Calculated properties

DLPNO-CCSD(T)/CBS//B3LYP-D4 plus ωB97M-V/SMD solvation predicts that the oxidation of the Ge–Si bond in the SiGe cluster model GeH3-SiH3 by ClO⁻ in water (1 M etchant, 3 extra explicit solvent waters, competing path to the lowest found, oxidation in multiple steps) (remark: this method missed its lab check; the vibrations don't confirm a saddle; only the oxidant's O transfer was searched, and its Cl transfer may be much faster; ωB97M-V's barriers for Ge and SiGe are far above those from measured etch rates) has a largest free energy barrier at 25 °C measured from the reactants or any preceding minimum of 61.2 kJ/mol.
LAK on r2SCAN geometries predicts that the F-43m AlP host with carbon incorporated at 1.56% of the aluminum lattice positions (3.8×10²⁰ cm⁻³) (non-SOC calculation, ordered array of neutral impurities, host at its undoped r2SCAN lattice constants) (remark: not checked against measurements) has a calculated mean energy of the minority-spin in-gap impurity band above the valence band maximum of 2.12 eV, a calculated low-energy edge of the spin-minority impurity band (IB) in the forbidden gap, measured from the VB top of 1.89 eV, a calculated top of the minority-spin in-gap impurity band relative to the VBM of 2.19 eV, a band filling of the minority-spin impurity states in the gap of 3 %, an in-gap IB weight on C (minority spin, ↓) of 22 % and a combined contribution of the sites adjacent to the C dopant to the spin-minority defect band in the gap of 39 %.
LAK on r2SCAN geometries gives an O atom (bonded to 1 In, 1 Ga and 1 Zn at 1.95 to 2.15 Å) in amorphous In-Ga-Zn oxide (In:Ga:Zn = 3:2:1) (defect-free, quenched sample 4) (remark: such values missed their lab check; a learned potential made the glass) a C_Q(¹⁷O) of 3.27 MHz.
HSE06 ΔSCF on r2SCAN+rVV10 geometries predicts that a surface O atom (bonded to 2 Al, and to W of the adsorbate; accepting an H bond from O; level with the adsorbate-free surface's top heavy atom; one of 2 alike) beside the adsorbed product of the step O-H* + O-WF5* → (O)2WF4* + HF (earlier: WF6 binds at O-H and loses F as HF) on hydroxylated α-Al2O3(0001), with 15.3 bridging OH per nm² (coverage 0.73 per nm²) (remark: its lab check passed, but had no case like this; the product may have lower forms) has an E_B(O 1s) (adsorbate-free surface E_vac = 0, calibrated to one experimental line) of 534.74 eV and an O 1s chemical shift referenced to the substrate's own O 1s line of 0.58 eV.
harmonic transition-state theory on r2SCAN+rVV10//rev-vdW-DF2 gives (CH3)2NNH2(a) → N(CH3)2(a) + NH2(a) on oxygen-precovered ruthenium (0001) at 9.8 O nm⁻² (slab area 1.02 × 10⁻¹⁴ cm² per cell) (remark: the same calculation in rev-vdW-DF2 missed its lab check on clean surfaces' barriers; may be too fast, as any rise to the separated fragments isn't counted) a log10(k_f/s⁻¹) at 200 °C of 5.8, a log10(k_f/s⁻¹) at 300 °C of 7.2 and a log10(k_f/s⁻¹) at 400 °C of 8.2.
HSE06-D3//r2SCAN+rVV10 gives MoF6/Ge(100)-(2×1) with OH and H on opposite ends of each dimer and every OH on the same side of the row (molecular adsorbate, areal density 0.78 nm⁻²) (remark: not checked against measurements; the gap nearly closes, so it's sensitive to the cell and method) an E_ads (negative for stable adsorption) of -0.75 eV.
ωB97M-V/C-PCM//B3LYP-D4 predicts that H3PO4-mediated hydrolytic cleavage of the Ge–H bond of GeH3-H in water (3 extra explicit H2O, [etchant] = 1 M, direct route, no adduct) (remark: this method missed its lab check; the change with temperature is unreliable; ωB97M-V's barriers for Ge and SiGe are far above those from measured etch rates) has a log10 of the pseudo-first-order Eyring rate constant per bond in s⁻¹ at 80 °C and 1 mol/L etchant of -15.8 and a log10 of the pseudo-first-order Eyring rate constant per bond in s⁻¹ at 160 °C and 1 mol/L etchant of -11.8.
DFT-HSE06 predicts that N on O's site near the interface of amorphous HfO2 on amorphous InGa3Zn2O8 (0.6 Å into the amorphous InGa3Zn2O8 from interface 1) (remark: one site in one model; a metastable level; the glass itself may hold the carrier; this method missed its lab check) has a (0/-1) charge transition level above the VBM of amorphous InGa3Zn2O8 of 2.42 eV.
DFT-r2SCAN gives the substitutional-interstitial Ni-H pair (Ni on the Cu site) in Cu (space group Fm-3m) (108-site cell, d_pair = 3.99 Å, 1 host neighbor in common, CN(H–Cu) = 6) a relaxation volume change ΔV_rel on pairing of 0.1 Å³, a greatest distance moved by a host atom of 0.05 Å, a QTAIM atomic charge q(Ni) of -0.06 e, a nearest Ni–Cu separation of 2.49 Å, an offset Δr(Ni) from the lattice site of 0.00 Å and a QTAIM atomic charge q(H) of -0.28 e.
r2SCAN+rVV10 on rev-vdW-DF2 geometries gives an ordered monolayer of the carboxylic acid C7H6O2 (R-COOH → RCOO* + ½ H2, R = phenyl) on bare Nb(110) (3.72 molecules per nm², 2 per cell) (remark: not checked against measurements) a bare-surface work function Φ_0 of 4.67 eV.
harmonic transition-state theory on rev-vdW-DF2 predicts that the reaction Al(CH3CH(CH2)CH3)3F* + ZrF3* → Al(CH3CH(CH2)CH3)2F* + Zr(CH3CH(CH2)CH3)F3* on Al-terminated D023-ZrAl3(110) (remark: this method missed its lab check on barriers; the barrier may be too low, as DFT didn't follow the whole path) has a log10 of the site-normalized forward rate constant in s⁻¹ at unit coverages, 200 °C of 7.6, a log10 of the site-normalized forward rate constant in s⁻¹ at unit coverages, 300 °C of 8.2, a log10 of the site-normalized forward rate constant in s⁻¹ at unit coverages, 400 °C of 8.6 and a lg(k_rev/s⁻¹) at 300 °C, site-normalised, unit coverages of 2.1.
harmonic transition-state theory on RPBE//rev-vdW-DF2 gives the fragmentation of surface-bound Ni(CO)4 into surface-bound Ni(CO)3 and CO on silicon-terminated NiSi2(111) with 15.6 predeposited silicon atoms per square nanometer (slab area 1.15 × 10⁻¹⁴ cm² per cell) a lg(k_rev/s⁻¹) at 300 °C, site-normalised, unit coverages of 3.4 and a log₁₀ of the surface reaction probability per collision from the gas phase at 300 °C of -15.7.